{"compound": "the gas-phase ligand exchange VOCl3 + Al(CH3)3 → VO(CH3)Cl2 + Al(CH3)2Cl", "method": "transition-state theory with Eckart tunneling on ωB97M-V//ωB97X-D3(BJ)", "remark": "not checked against measurements; overstated, as the saddle lies below the reactants", "base-10 logarithm of the limiting high-pressure rate constant k_∞ in cm³ molecule⁻¹ s⁻¹ at 100 °C": -12.2, "base-10 logarithm of the limiting high-pressure rate constant k_∞ in cm³ molecule⁻¹ s⁻¹ at 200 °C": -12.9, "base-10 logarithm of the limiting high-pressure rate constant k_∞ in cm³ molecule⁻¹ s⁻¹ at 300 °C": -13.3, "base-10 logarithm of the limiting high-pressure rate constant k_∞ in cm³ molecule⁻¹ s⁻¹ at 400 °C": -13.6}
{"compound": "the aqueous cleavage of the Ge-O bond of Ge(OH)3-OGeH3 (a cluster model of GeO2) by F⁻", "system": "3 further explicit waters, etchant at 1 mol/L, associative path", "method": "LC-ωPBE-D3(BJ)/SMD//B3LYP-D4", "remark": "this method missed its lab check; the change with temperature is unreliable", "log10 of the Eyring rate constant per bond (s⁻¹) at 80 °C and 1 M etchant": -0.8}
{"compound": "HCN adspecies on the Si termination of C54 TiSi2(111)", "method": "RPBE//rev-vdW-DF2", "remark": "the same calculation in rev-vdW-DF2 missed its lab check on binding energies", "Gibbs adsorption energy within the harmonic approximation at 200 °C and 10 Pa [eV]": 0.54, "Gibbs adsorption energy within the harmonic approximation at 300 °C and 10 Pa [eV]": 0.80, "Gibbs adsorption energy within the harmonic approximation at 400 °C and 10 Pa [eV]": 1.06}
{"compound": "a-Si3N4 surface bearing 4.3 NH2 groups and 4.3 NH groups per nm²", "system": "trichloro(cyclopentadienyl)hafnium adsorbed on a full inhibitor layer of acetic acid (bound by AcOH + NH2* → C2H3O2* + NH3; 4.3 per nm²), simulation cell cross-section 1.16 nm²", "method": "transition-state theory on HSE06-D3(BJ)//r2SCAN+rVV10", "remark": "not checked against measurements; one patch of a glass that a learned potential made; the slab has a lower form; with estimated vibrations", "Arrhenius activation energy E_a,des for desorption of the intact molecule, T = 250 °C [eV]": 1.01, "log10 of the first-order rate constant for molecular desorption in s⁻¹ at 150 °C": 8.7, "log10 of the first-order rate constant for molecular desorption in s⁻¹ at 250 °C": 11.0, "log10 of the first-order rate constant for molecular desorption in s⁻¹ at 350 °C": 12.5}
{"compound": "zincblende GeSi", "system": "Cu_Ge, ordered host, 1×10²⁰ defects per cm³ in charge state -1, excluding free-carrier scattering", "method": "HSE06 (partly with r2SCAN force constants) + T-matrix and Boltzmann transport", "remark": "the same calculation in r2SCAN missed its lab check on dopants that give free carriers; rough, as its electronic state depends on the k-points; the real, disordered material conducts heat much less well; the force constants are rough", "κ_lat at 300 K with boundary scattering (L = 20 nm) [W/(m·K)]": 7.31, "κ_lat at 300 K with boundary scattering (L = 100 nm) [W/(m·K)]": 13.4, "κ_lat at 300 K with boundary scattering (L = 1000 nm) [W/(m·K)]": 19.1}
{"compound": "gaseous SnF(NH2)", "system": "name: amidofluorotin", "method": "ωB97M-V//ωB97X-D3(BJ)", "Sn 5p character of the added electron's orbital in the geometry-optimised anion [%]": 94, "root-mean-square radius of the excess electron's orbital at the optimized anion geometry [Å]": 2.2}
{"compound": "amorphous phase of In-Ga-Zn-O with 2:1:2 cation stoichiometry", "system": "O atom (bonded to 2 In and 2 Zn; 3.59 Å from the defect) at an O vacancy holding two H (charge 0; as two H on metals; the missing O was bonded to 2 In, 1 Ga and 1 Zn; nearest metals Zn at 1.9 Å, In at 2.2 Å, Ga at 2.3 Å, In at 2.6 Å and Zn at 3.1 Å)", "method": "r2SCAN", "remark": "not checked against measurements; a learned potential made the glass; includes a lasting rearrangement of the glass; with the core hole its sign may differ", "initial-state O 1s core-level binding energy shift relative to the O average in the defect-free film [eV]": -0.03, "initial-state oxygen 1s core-electron binding energy minus that of the same atom without the defect [eV]": -0.11}
{"compound": "electron-attachment-induced fragmentation of vapor-phase CFBr2 into CBr2⁻ and neutral F", "method": "r2SCAN-D4//ωB97X-D3(BJ)", "remark": "not checked against measurements", "thermochemical threshold at 0 K [eV]": 2.32}
{"compound": "wurtzite AlN with Ca on 16.7% of the cation sites and Ti on 16.7% of the cation sites", "system": "(0001) film at 0% biaxial strain, one quasi-random Al32Ca8Ti8N48 cell", "method": "r2SCAN", "remark": "not checked against measurements", "static dielectric constant in the c-plane, strain-clamped": 10.20, "ε_∥(0) for E ∥ c at fixed strain": 12.95}
{"compound": "hydroxylated α-Al2O3(0001), with 15.3 bridging OH per nm²", "system": "band of the bend of OH bonded to two Al (the highest in wavenumber of 3 such; 4 modes per cell) at the reacting site after the step O-H* + MoF6 → O-MoF5* + HF, 1.4 nm² cell", "method": "PBEsol", "remark": "not checked against measurements; the product may have lower forms; rough, from few k-points", "infrared intensity per cell, sum of the two in-plane polarizations [km/mol]": 660}
{"compound": "aqueous [Co(NH3)4(OH)(H2O)]²⁺", "system": "octahedral, singlet", "method": "B3LYP-D4/C-PCM with no outer waters", "O–H bond length of the H with the most positive partial charge [Å]": 0.973, "ZPE [kJ/mol]": 521.5, "cobalt coordination number (CN)": 6}
{"compound": "Σ9 (111)/(-1-15)[1-10] asymmetric tilt grain boundary in rock-salt TiN", "method": "RPBE", "remark": "not checked against measurements; a lower structure may exist", "grain boundary energy per unit area [J m⁻²]": 2.087}
{"compound": "tetragonal (P42/nmc) Hf0.5Zr0.5O2 with Si on 18.8% of the cation sites", "system": "stress-free, one quasi-random Hf13Zr13Si6O64 cell", "method": "r2SCAN", "remark": "not checked against measurements; the tetragonal cell is distorted, and is tetragonal only on average; the cell is held, and may deform if free", "orientationally averaged ε_∞": 4.56}
{"compound": "amorphous indium gallium oxide with an atomic In:Ga ratio of 1:1", "system": "Ga atom (bonded to 4 O; 3.80 Å from the defect) at interstitial H (charge -1; as a hydroxyl; nearest metals In at 2.6 Å, In at 2.7 Å, Ga at 2.8 Å, In at 2.8 Å and In at 3.0 Å)", "method": "HSE06 on r2SCAN geometries", "remark": "such values missed their lab check; a learned potential made the glass; the structure isn't a minimum in HSE06; metals trap two of the electrons, and in HSE06 such forms are almost never as stable as charge +1; includes a lasting rearrangement of the glass", "⁷¹Ga quadrupole coupling constant (C_Q) [MHz]": -10.9}
{"compound": "α-cristobalite SiO2(101) with 4.9 single silanols per nm²", "system": "O atom (in C9H17HfN2O3; bonded to H and O; donating an H bond to O) of the adsorbed product of the step O-Hf(C5H5)(NMe2)2* + O3 → O-Hf(C5H5)(NMe2)(NMeCH2-OOOH)* (earlier: HfCp(NMe2)3 binds at O-H and loses NMe2 as HNMe2), coverage 0.61 per nm²", "method": "r2SCAN ΔSCF on r2SCAN+rVV10 geometries", "remark": "its lab check passed, but had no case like this; the product may have lower forms; less sure, as electrons probably drifted into a level that the hole pulls down", "binding energy E_b of the oxygen 1s level with respect to the vacuum level of the surface without adsorbates (calibrated to one measured line) [eV]": 539.11, "O 1s binding energy shift relative to the substrate peak [eV]": 1.14, "relaxation contribution to the O 1s chemical shift with respect to the substrate peak [eV]": -0.25}
{"compound": "freestanding ZrO2 thin film with (111) surfaces and 5 cation layers derived from the cubic P-43m structure", "system": "at -6% biaxial strain, bare, held to its symmetry", "method": "one-shot HSE06 on r2SCAN+rVV10 orbitals and geometries", "remark": "not checked against measurements; keeps its phase only while its symmetry is held; the k-mesh can miss a band edge", "bulk-referenced electron affinity (positive polarization face) [eV]": 2.62, "EA (bulk band edge, negative polar face) [eV]": 2.80}
{"compound": "Pd2Al", "space_group": "Pnma", "method": "r2SCAN+rVV10//rev-vdW-DF2", "remark": "not checked against measurements; counts from a falsely ferromagnetic state of an element", "Gibbs formation energy at 200 °C, harmonic phonons [eV per atom]": -0.820, "Gibbs formation energy at 300 °C, harmonic phonons [eV per atom]": -0.820, "Gibbs formation energy at 400 °C, harmonic phonons [eV per atom]": -0.819}
{"compound": "the gas-phase reaction Pt(dmap)2 + H2O → Pt(OH)(dmap) + Hdmap", "system": "dmap: 1-dimethylamino-2-propoxo", "method": "transition-state theory on r2SCAN-D4//PBE0-D3(BJ)", "remark": "not checked against measurements; the saddle lies below the separated products; the barrier from the reactants' complex may be much higher", "log10 of the pseudo-first-order rate constant in s⁻¹ at 100 Pa of co-reactant and 200 °C": -8.6, "log10 of the pseudo-first-order rate constant in s⁻¹ at 100 Pa of co-reactant and 300 °C": -5.4, "log10 of the pseudo-first-order rate constant in s⁻¹ at 100 Pa of co-reactant and 400 °C": -4.2}
{"compound": "SiH2Cl2 adsorbed on the Mo (321) facet", "method": "rev-vdW-DF2", "remark": "some starts fell apart, so it may be short-lived", "change in zero-point energy upon adsorption [eV]": -0.01, "total net Bader charge summed over the adsorbate atoms [e]": -0.12, "adsorption-induced work function shift Δφ for a surface area of 1.11 nm² per adsorbate [eV]": -0.68, "highest harmonic vibrational frequency of the adsorbate [1/cm]": 2181}
{"compound": "bare cobalt(0001)", "system": "tricarbonyl(trimethylenemethane)ruthenium adsorbed on a full inhibitor layer of acetylacetone (enol) (bound by Hacac → C5H7O2* + ½ H2; 2.7 per nm²), at a gas pressure of 10 Pa, in a 1.47 nm² simulation cell", "method": "transition-state theory on optB88-vdW//r2SCAN+rVV10", "remark": "not checked against measurements; with estimated vibrations", "log10(equilibrium coverage) of the molecularly adsorbed species at 250 °C, as a fraction of sites and with reactions neglected": -8.4}
{"compound": "HfZrO4", "space_group": "Pc", "system": "C_O–V_O, polar orthorhombic phase, Hf and Zr in alternate (001) planes, charge +1, spin 1/2, on the O site with 2 Hf and 2 Zr at a mean 2.19 Å and the O site with 2 Hf and 2 Zr at a mean 2.19 Å, about C1 symmetry, nucleus: Hf with 5 O at 2.04 to 2.20 Å and 1 C at 2.19 Å, 2.19 Å from the atom with the most spin", "method": "HSE06", "remark": "this charge is never the stable one; the isotropic part lacks core polarization", "¹⁷⁷Hf isotropic hyperfine parameter a_iso [MHz]": -22.0, "¹⁷⁷Hf anisotropic hyperfine parameter b (A∥ = a + 2b) [MHz]": 0.94}
{"compound": "gaseous TiI2", "system": "name: titanium diiodide", "method": "r2SCAN-D4//ωB97X-D3(BJ)", "remark": "the singlet is spin-contaminated, so the true gap is probably about twice this", "E(singlet) − E(triplet) [eV]": 0.48}
{"compound": "gas-phase reaction Ru(dmpd)2 + Si(NH2)4 → Ru(NHSi(NH2)3)(dmpd) + Hdmpd", "system": "second reactant: a molecular model of an amino group; surface modeled: silicon nitride; Hdmpd: 2,4-dimethyl-1,3-pentadiene, dmpd: 2,4-dimethylpentadienyl", "method": "transition-state theory with Eckart tunneling on PW6B95-D3(BJ)//ωB97X-D3(BJ)", "remark": "not checked against measurements", "base-10 logarithm of the limiting high-pressure rate constant k_∞ in cm³ molecule⁻¹ s⁻¹ at 100 °C": -27.5, "base-10 logarithm of the limiting high-pressure rate constant k_∞ in cm³ molecule⁻¹ s⁻¹ at 200 °C": -25.0, "base-10 logarithm of the limiting high-pressure rate constant k_∞ in cm³ molecule⁻¹ s⁻¹ at 300 °C": -23.4, "base-10 logarithm of the limiting high-pressure rate constant k_∞ in cm³ molecule⁻¹ s⁻¹ at 400 °C": -22.2}
{"compound": "gaseous NbFCl4⁺", "system": "doublet, cation of: tetrachlorofluoroniobium", "method": "ωB97X-D3(BJ)", "Hirshfeld partial charge on niobium [e]": 0.90, "Hirshfeld partial charge on fluorine [e]": -0.16, "minimum Hirshfeld atomic charge q(Cl) [e]": 0.04, "maximum Hirshfeld partial charge among the Cl atoms [e]": 0.10, "Hirshfeld spin population on the Nb atom": 0.00, "Hirshfeld spin population on the F atom": 0.00}
{"compound": "one K atom on a free-standing octahedral (1T) SnS2 monolayer missing one S atom from its upper face", "system": "at the saddle point for penetration through the sheet", "method": "r2SCAN+rVV10", "energy required to deform the sheet [eV]": 2.60}
{"compound": "hydrolytic Si–Ge cleavage facilitated by aqueous F⁻ in a Si(GeH3)(OH)2-GeH3 cluster representing SiGe", "system": "adduct-free direct pathway, 1 M etchant, 3 added explicit waters", "method": "LC-ωPBE-D3(BJ)/SMD//B3LYP-D4", "remark": "this method missed its lab check; the change with temperature is unreliable; ωB97M-V's barriers for Ge and SiGe are far above those from measured etch rates", "log10 of the Eyring rate constant per bond (s⁻¹) at 80 °C and 1 M etchant": -0.4}
{"compound": "TiF4 adsorbate on γ-phase TiAl(110) with Al termination", "method": "RPBE//rev-vdW-DF2", "remark": "the same calculation in rev-vdW-DF2 missed its lab check on binding energies", "Gibbs adsorption energy within the harmonic approximation at 200 °C and 10 Pa [eV]": -0.13, "Gibbs adsorption energy within the harmonic approximation at 300 °C and 10 Pa [eV]": 0.15, "Gibbs adsorption energy within the harmonic approximation at 400 °C and 10 Pa [eV]": 0.42}
{"compound": "c-Si", "system": "As_Si–Pt_Si, charge -1, spin 1, about C3v symmetry, nucleus: Si with 4 Si at 2.36 Å, 5.93 Å from the atom with the most spin, mean of 6 alike", "method": "HSE06", "remark": "the ground state is unsure; sensitive to the k-mesh", "Voronoi spin population of the atom [electrons]": 0.035, "l = 0 projected spin population in the atom's PAW sphere [electrons]": 0.005, "local p-channel spin population (PAW-sphere projection) [electrons]": 0.012, "atomic d spin population ρ_d (PAW sphere) [electrons]": 0.001}
{"compound": "the gas-phase dissociative electron attachment e⁻ + Ti(SiH3)4 → Ti(SiH3)3 + SiH3⁻", "method": "CCSD(T)//ωB97X-D3(BJ)", "remark": "not checked against measurements", "thermochemical threshold at 0 K [eV]": 0.50}
{"compound": "AlF_ads + H_ads → Al_ads + HF_ads on aluminum-terminated RuAl(100)", "method": "harmonic transition-state theory on r2SCAN+rVV10//rev-vdW-DF2", "remark": "the same calculation in rev-vdW-DF2 missed its lab check on barriers; a lower path, on which other bonds change too, may exist; a lower minimum lies just before the saddle", "log10 of the site-normalized forward rate constant in s⁻¹ at unit coverages, 200 °C": -12.6, "log10 of the site-normalized forward rate constant in s⁻¹ at unit coverages, 300 °C": -8.1, "log10 of the site-normalized forward rate constant in s⁻¹ at unit coverages, 400 °C": -4.8}
{"compound": "gas-phase ion-pair formation e⁻ + Zn(CH2tBu)Cl → ZnCl⁻ + CH2tBu⁺ (rearranged) + e⁻", "method": "B2GP-PLYP-D3(BJ)//ωB97X-D3(BJ)", "remark": "not checked against measurements", "thermochemical threshold at 0 K [eV]": 7.42}
{"compound": "one Sn adatom on free-standing monolayer 1T-PtSe2 with one Pt vacancy", "method": "HSE06+rVV10 on r2SCAN+rVV10 geometries", "remark": "not checked against measurements; may not be converged; the atom pulls one of the sheet's from its place; a trap on the path costs more to leave; from below, a trap on the path costs more to leave; assumes that the spin changes freely; leaving the opening costs more", "energy barrier for penetration through the sheet from above, measured from the landing site [eV]": 1.12, "through-sheet diffusion barrier from below, starting at the landing site [eV]": 1.13}